Calculated properties

r2SCAN gives Cl_C in diamond (carbon) (net spin 2 μB at charge +1 and 3 μB at charge 0) (remark: the spin is unsure; such energies were too low in their lab check) a vertical emission energy for radiative electron capture at charge state +1 of 1.51 eV, a vertical absorption energy for exciting an electron from the defect at charge 0 to the conduction band of 2.90 eV, a photon energy of vertical emission on hole capture at charge 0, if radiative of 1.46 eV and a vertical absorption energy for exciting a valence band electron to the defect at charge +1 of 2.85 eV.
HSE06 on r²SCAN geometries gives a Zn atom (bonded to 3 O and 1 H; to 4 O without the defect; 1.69 Å from the defect) at an O vacancy holding two H (charge 0; as two H on metals; the missing O was bonded to 4 Zn; nearest metals Zn at 1.7 Å, Zn at 2.0 Å, Zn at 2.1 Å, Zn at 2.6 Å and In at 3.1 Å) in a-InZnO (In:Zn = 1:5) (remark: such values missed their lab check; a learned potential made the glass; the sign means little, as η is near 1) a ⁶⁷Zn NQCC (C_Q) of 29.3 MHz.
HSE06 on r²SCAN geometries gives an O atom (bonded to 3 In; 3.87 Å from the defect) at an O vacancy (charge +2; the missing O was bonded to 1 In and 2 Ga; nearest metals Ga at 2.6 Å, In at 2.7 Å, In at 2.9 Å, Ga at 2.9 Å and Ga at 3.5 Å) in a-InGaO (In:Ga = 2:1) (remark: such values missed their lab check; a learned potential made the glass; includes a lasting rearrangement of the glass) a ¹⁷O NMR quadrupolar coupling parameter C_Q of 4.53 MHz.
rev-vdW-DF2 predicts that an ordered monolayer of the alkyne C8H6 (R-C≡CH → RCC* + ½ H2, R = phenyl) on unmodified iridium (111) (5.24 molecules per nm², 2 per cell) (remark: not checked against measurements) has a work function of the surface without the monolayer of 5.78 eV.
r²SCAN+rVV10 gives an N atom (bonded to 2 C and Hf, and to Hf of the surface) of intact adsorbed HfCp(NMe2)3 on monoclinic HfO2(-111) fluorinated to 18.3 F atoms/nm² (coverage 0.76 per nm²) (remark: the surface is metastable, as it has a lower form; a bond of the surface opens) a distance from N to its nearest bonded C neighbour of 1.48 Å, a max. N-C bond distance of 1.50 Å, a bond distance R(N–Hf) of 2.32 Å, a r(N_ads–Hf_surf) of 2.12 Å and a height h above the top non-H atom of the adsorbate-free slab of 1.9 Å.
binary-encounter-Bethe (BEB) theory on G0W0 levels//ωB97X-D3(BJ) gives gaseous AlCl2(PH3) (name: dichloro(phosphine)aluminium) (remark: not checked against measurements) a k_ion (Maxwellian electrons, kBT = 2 eV) of 7.3e-16 m³/s, a k_ion (Maxwellian electrons, kBT = 3 eV) of 4.8e-15 m³/s, a k_ion (Maxwellian electrons, kBT = 5 eV) of 2.7e-14 m³/s and a k_ion (Maxwellian electrons, kBT = 10 eV) of 1.2e-13 m³/s.
PBEsol on HSE06 geometries gives the (Na_Mg + B_Mg) complex in MgO (magnesium oxide) [Fm-3m] (charge -1, spin 1/2, about Cs symmetry, nucleus: Mg with 6 O at 2.05 to 2.13 Å and 1 B at 2.53 Å, 2.53 Å from the atom with the most spin, mean of 2 alike) a ²⁵Mg nuclear quadrupole coupling constant of -1.21 MHz and an integrated spin magnetization in the atom's Voronoi volume of 0.009 electrons.
PBEsol on rescaled r²SCAN geometries predicts that a substrate-free layer, 0.45 nm thick, parallel to the (100) plane of TaC (tantalum carbide) [Fm-3m] (2 atomic layers) (remark: not checked against measurements) has an E − E_bulk per atom at 0 K of 0.614 eV per atom and an excess energy normalized by the nominal surface area at 0 K of 1.99 J/m^2.
HSE06 predicts that Ge on Al's site next to Si on Al's site in α-Al2O3 [R-3c] (charge +1, spin 1/2, about C1 symmetry, nucleus: Al with 6 O at 1.84 to 2.00 Å, 3.43 Å from the atom with the most spin) (remark: this charge is never the stable one; the isotropic part lacks core polarization) has a smallest-magnitude principal component of A(²⁷Al) of 6.12 MHz, an intermediate-magnitude principal component of A(²⁷Al) of 6.39 MHz and a largest-magnitude principal value of the ²⁷Al hyperfine tensor of 9.13 MHz.
HSE06 at r²SCAN's lattice gives the (V_Ga + O_P) complex in 3C-gallium phosphide (charge 0, C3v symmetry, local vibrational mode: the 2nd highest of 2, in a phonon gap) (remark: its lab check passed, but had no case like this) an ω_harm (64-site cell, 1 k-point) of 295 1/cm.
HSE06 on r²SCAN geometries gives an In atom (bonded to 5 O; to 6 O without the defect; 2.45 Å from the defect) at an O vacancy (charge +2; the missing O was bonded to 2 In and 2 Ga; nearest metals Ga at 2.0 Å, Ga at 2.1 Å, In at 2.4 Å, In at 2.5 Å and Ga at 3.2 Å) in a-InGaO (In:Ga = 1:1) (remark: such values missed their lab check, which had only other elements; a learned potential made the glass) a nuclear quadrupole interaction constant C_Q(¹¹⁵In) of -266 MHz.
HSE06 on r²SCAN+rVV10 geometries gives Al0.75Sc0.25N:Si with compensating cation vacancies, layered hexagonal with the layers fixed flat, cation-site fractions 6.25% Si and 2.08% vacant (clamped to the wurtzite phase's (0001) plane at -3% biaxial strain, one quasi-random Al32Sc12Si3N48 cell) (remark: not checked against measurements) a valence band maximum relative to that of the wurtzite film, aligned at the anions of 0.29 eV and a conduction band minimum relative to that of the wurtzite film, aligned at the anions of -0.28 eV.
HISS predicts that nitrogen vacancy (V_N) in the vicinity of the Al2O3/Al0.25Ga0.75N(0001) interface (6.1 Å into the Al0.25Ga0.75N from interface 2, the N face, (000-1), of Al0.25Ga0.75N against Al2O3, at a site bonded to 1 Al + 3 Ga) (remark: one site in one model; a metastable level in HSE06; the same calculation in HSE06 missed its lab check) has a (+3/+2) charge transition level above the VBM of Al0.25Ga0.75N of 1.22 eV and a (+2/+1) charge transition level above the VBM of Al0.25Ga0.75N of 1.05 eV.
PBEsol gives Hf (hafnium) [P63/mmc] a lattice constant c of 4.995 Å.
HSE06-D3(BJ)//r²SCAN+rVV10 gives the reaction Zr* + 4 F* + 2 iPrOH(g) → Zr vacancy + ZrF2(OiPr)2(g) + 2 HF(g) at a top Zr atom (originally bonded to 6 F; already out on the surface, 6.4 Å from its lattice site) on fluorinated (-111) surface of monoclinic ZrO2 with 18.0 F atoms per nm² (in a rebuilt form of the surface, 1.33 nm² cell) (remark: r2SCAN+rVV10 missed its lab check on which materials etch; the last uptake includes an O atom's return to its site; the surface has many rebuilt forms, and lower ones may exist; the surface is metastable, as it has a lower form) an overall reaction energy, normalised to the number of atoms removed of 3.10 eV.
RPBE on r²SCAN geometries predicts that an additional silicon atom in the amorphous Ta4N5 matrix (relaxed from the largest voids, mean over sites) (remark: the same calculation in r2SCAN missed its lab check; a learned potential made the glass; an estimate, as the glass settled further at some sites; single hops understate the barrier to diffusion) has a solution energy at the transition state of the lowest-barrier hop (bulk Si reference) of 1.72 eV.
HSE06 gives the (Zr_Al + Ga_Al) complex in w-aluminum nitride (charge 0, spin 1/2, about Cs symmetry, nucleus: Zr with 5 N at 2.06 to 2.72 Å, part of the defect and with the most spin) (remark: hardly checked against measurements for such a metal; the orbital term is left out, and may be large; the isotropic part lacks core polarization) a ⁹¹Zr anisotropic hyperfine coupling constant b (A∥ = a + 2b) of 18.1 MHz.
binary-encounter-Bethe (BEB) theory on G0W0 levels//ωB97X-D3(BJ) gives gaseous RhCp(NMe3) (name: (cyclopentadienyl)(trimethylamine)rhodium) (remark: not checked against measurements) an electron-impact TICS at 8 eV of 1.17 Å², an electron-impact TICS at 10 eV of 3.16 Å², an electron-impact TICS at 12 eV of 5.24 Å², an electron-impact TICS at 15 eV of 9.03 Å², an electron-impact TICS at 20 eV of 15.9 Å² and an electron-impact TICS at 30 eV of 25.5 Å².
r²SCAN ΔSCF predicts that an O atom (of a hydroxyl; neighbours In at 2.12 Å (which has 6 O), In at 2.24 Å (4 O), In at 2.50 Å (6 O); H at 1.003 Å; 1.0 Å from the defect) at interstitial H (charge -1; as a hydroxyl; nearest metals Zn at 2.4 Å, In at 2.6 Å, In at 2.9 Å, In at 3.0 Å and In at 3.0 Å) in amorphous In-Zn oxide (In:Zn = 5:1) (remark: a learned potential made the glass; the structure isn't a minimum in HSE06; it may ionize in a larger cell; metals trap two of the electrons, and in HSE06 such forms are almost never as stable as charge +1; includes a lasting rearrangement of the glass; without the cell's charged background, about 0.2 eV higher per unit of positive charge) has an O 1s chemical shift in binding energy, referenced to the average of all O sites in the defect-free film of 0.92 eV.
PBEsol on HSE06 geometries predicts that interstitial H (charge 0; spin moment 1 μB; 0.6 Å into the amorphous SiO2 from the interface; nearest its centre are H at 0.0 Å, Si at 1.5 Å and O at 2.5 Å) in a stack of SiO2 on Si0.75Ge0.25(001) pseudomorphic to Si (remark: atoms' shifts narrowly missed their lab check; one small model of the interface; the alloy is an ordered stand-in; includes a wider rearrangement of the stack) has a defect-induced initial-state O 1s CLS of a single atom at 3.6 Å from the centre of the defect of 0.03 eV and a defect-induced initial-state Si 2p CLS of a single atom at 3.6 Å from the centre of the defect of 0.09 eV.
RPBE on r²SCAN geometries gives Y_Ni in Ni3Si (trinickel silicide) [Pm-3m] (remark: not checked against measurements) a solution energy of Y relative to bulk Y and bulk Ni of 1.96 eV.
r²SCAN+rVV10 predicts that a free-standing (110) film of 6 cation layers cut from rutile (P42/mnm) TiO2 (2×1 cell, bare, doped with 1 La for Ti and 1 F for O per 38 Å² cell, dopants in the second cation layer) (remark: not checked against measurements) has a smallest La-to-F distance r_min of 3.46 Å and an average change in bond vectors far from the dopants of 0.02 Å.
r²SCAN molecular dynamics predicts that the recoil ejection of H from the surface of initially bare Si(100), with buckled dimers (p(2×2)), then modified (added H: 8.5 per nm²) (kick along the outward normal to the H atom, which has 1 H-Si bond to the surface and is outermost, 1.18 nm² cell at 0 K, one trajectory after a recoil of 3.702 eV) has a peak magnitude of the restoring force acting on the H recoil of 2.89 eV/Å, an upward displacement of the H atom at maximum force of 0.53 Å, a zenith angle of the direction of travel as the ejected H clears the surface of 26 degrees, a parallel kinetic energy E∥ of H on clearing the surface of 0.04 eV, an instantaneous kinetic energy of the substrate atoms as the H breaks clear of 0.03 eV and a maximum atomic displacement in the slab as the H atom clears the surface of 0.08 Å.
RPBE gives TiN (titanium nitride) [Fm-3m] (in tension along [221], other stresses relaxed) (remark: past the first instability in r2SCAN) a true stress σ at a tensile strain of 12.5% of 39.8 GPa.